Computed values

With r2SCAN, we obtain for Sr2BeN2 (I4/mmm) a net moment of 0.00 μB per atom.